DFT results

Within Stillinger-Weber (force field), HgZn5S6 [P3m1] is found to have a volume of 20.6 Å³ per atom.
AgIn₃As₂Se₂ [P4̄m2] was studied in PBEsol, where its volume equals 27.8 Å³ per atom.
anti-K2NiF4-type Ca₄Bi₂O (+4.5% shear, axes [100] and [001]) was studied in r2SCAN+D3(BJ)-ATM, where its calculated band gap equals 1.06 eV.
HfFe₅ [F4̄3m] (under 7.5 GPa) was studied in HSE06, where its volume equals 13.3 Å³ per atom.